Computed values

At the r²SCAN level, HfK2H6 [P-62m] (remark: without LO-TO splitting) shows a highest Γ-point phonon frequency of 1423 cm-1.

According to r²SCAN, scandium orthoaluminate [R3c] (remark: without LO-TO splitting) has a highest Γ-point phonon frequency of 719 cm-1.